Simulation summary

compound  symmetry  case  method  remark  m_h* (harmonic average over directions) [m₀]  experimental value
nickel oxide  R-3m, No. 166  +1.2% [0001] uniaxial strain  revPBE  doubtful  1.167  unstrained NiO (rocksalt, Fm-3m): hole mass = 6 m_e